Computed values

DFT (r2SCAN) gives Na₂CuF₄ in P2₁/c a shortest distance between two atoms of 1.903 Å.